GGA-PBE predicts that Ga2InAl7As4Sb6 (Pm) (remark: doubtful: it includes the strain energy of another functional's geometry) has a formation enthalpy of -0.25 eV/atom.